* famatinite-type Ga₃InN₄, (100) surface, 6.9 Å thin film: r2SCAN+rVV10 electron affinity χ 4.81 eV
* AuCaAs (P6₃mc), (112̄0) surface, 6.6 Å thin film: DFT (r2SCAN) electron affinity χ 3.22 eV
* ScBr2I (C2/m), sheet, 2 layers: r2SCAN+D3(BJ) electron affinity χ 4.15 eV
* ScSeS (P1̄), (100) surface, 7.4 Å thin film: DFT (r2SCAN) electron affinity χ 3.90 eV